First-principles data

Crystal; Symmetry; Theory; Result
Mn3VI8; R-3m; r2SCAN+U+rVV10; "electron mass m* in the basal (ab) plane 0.97 mₑ; effective electron mass in the c direction 21 mₑ"
KGaP4O12; C2/m; r2SCAN meta-GGA; "me* at 3° from c 0.56 mₑ; electron effective mass me* along the b direction 0.63 mₑ; electron effective mass at 3° from the normal to the bc plane 0.65 mₑ"
K2LiVO4; Cmc21; r2SCAN meta-GGA; "effective electron mass in the c direction 5.7 mₑ; electron effective mass along [100] 15 mₑ; electron effective mass me* along the b direction 36 mₑ"
LiScSi2O6 clinopyroxene; P21/c; r2SCAN meta-GGA; "effective mass of electrons at an angle of 5° to the normal of the ab plane 2.7 mₑ; effective electron mass at 5° to the a direction 8.6 mₑ; electron effective mass me* along the b direction 8.7 mₑ"
tetragonal manganese metasilicate garnet; -; r2SCAN+U; "electron mass m* in the basal (ab) plane 0.41 mₑ; effective electron mass in the c direction 0.43 mₑ"
YWO4; C2; r2SCAN+U; "effective electron mass at 2° to the a direction 1.2 mₑ; electron effective mass me* along the b direction 5.5 mₑ; effective mass of electrons at an angle of 2° to the normal of the ab plane 15 mₑ"
Tl2SrCaCl6; R3; r2SCAN+rVV10; "electron mass m* in the basal (ab) plane 1.2 mₑ; effective electron mass in the c direction 0.70 mₑ"
Cs3LaSb2O6; P-3m1; r2SCAN meta-GGA; "electron mass m* in the basal (ab) plane 1.3 mₑ; effective electron mass in the c direction 18 mₑ"
Rb2AgF6; I4/mmm; r2SCAN meta-GGA; "electron mass m* in the basal (ab) plane 2.4 mₑ; effective electron mass in the c direction 7.4 mₑ"
(NH4)2S2O8; P21/c; r2SCAN+rVV10; effective electron mass at 6° to the a direction 14 mₑ
CoTeO4; P2/m; r2SCAN+U+rVV10; "electron effective mass me* along the b direction 0.37 mₑ; effective electron mass at 10° to the a direction 0.54 mₑ; effective mass of electrons at an angle of 10° to the normal of the ab plane 0.70 mₑ"
NaFeSe2; C2/c; r2SCAN meta-GGA; "me* at 2° from c 3.1 mₑ; electron effective mass me* along the b direction 6.0 mₑ; electron effective mass at 2° from the normal to the bc plane 9.7 mₑ"
FeSbO2Cl; P1; r2SCAN+U+rVV10; "me* at 33° from [1−1−1] 3.6 mₑ; me* at 5° from [110] 4.4 mₑ; me* at 19° from c 7.7 mₑ"
MnSbO2(PO4); Pbcn; r2SCAN+U; "effective electron mass in the c direction 0.42 mₑ; electron effective mass along [100] 0.44 mₑ; electron effective mass me* along the b direction 0.73 mₑ"
Cs2SnIBrCl2; I4mm; r2SCAN+rVV10; "electron mass m* in the basal (ab) plane 0.25 mₑ; effective electron mass in the c direction 3.3 mₑ"
CsHS2O6F2; C2/c; r2SCAN meta-GGA; "electron effective mass me* along the b direction 0.56 mₑ; effective electron mass in the c direction 0.58 mₑ; conduction-band effective mass along the bc-plane normal 0.60 mₑ"
NaC3H2O3N3·H2O; P-1; r2SCAN+rVV10; "electron effective mass along [100] 2.7 mₑ; electron effective mass perpendicular to the ab plane 12 mₑ"
RbTlCaBr4; I4mm; r2SCAN+rVV10; electron mass m* in the basal (ab) plane 0.79 mₑ
CsRbHg2F8; I-4; r2SCAN meta-GGA; electron mass m* in the basal (ab) plane 17 mₑ
Ba8As5Cl; I-4; r2SCAN+rVV10; "electron mass m* in the basal (ab) plane 1.1 mₑ; effective electron mass in the c direction 0.35 mₑ"
Cs2CdPH; P21/m; r2SCAN+rVV10; "electron effective mass me* along the b direction 0.47 mₑ; effective mass of electrons at an angle of 18° to the normal of the ab plane 0.62 mₑ; effective electron mass at 18° to the a direction 1.0 mₑ"
RbBiBe2Cl8; R-3; r2SCAN+rVV10; "electron mass m* in the basal (ab) plane 3.4 mₑ; effective electron mass in the c direction 14 mₑ"
Cs3YU2Se6; C2/m; r2SCAN+rVV10; "electron effective mass me* along the b direction 0.39 mₑ; electron effective mass along [100] 0.42 mₑ; electron effective mass perpendicular to the ab plane 0.60 mₑ"
KSc2F7; Cmmm; r2SCAN meta-GGA; "effective electron mass in the c direction 1.4 mₑ; electron effective mass me* along the b direction 3.4 mₑ; electron effective mass along [100] 8.8 mₑ"